Calculated properties

Cd2Be4S5Se (R3m)
functional: DFT-PBEsol
volume per atom: 17.8 Å³ per atom

rhombohedral NaRb4NBr2 (R-3m, rhombohedral)
functional: MACE-MPA-0 (machine-learned potential)
remark: doubtful: it relaxed to a cell whose proportions differ from the given one's by over 8%
volume per atom: 37.4 Å³ per atom